Simulation summary

[SevenNet-0 (machine-learned potential)] CSi3 (R3m, No. 160): average volume per atom = 14.5 A^3/atom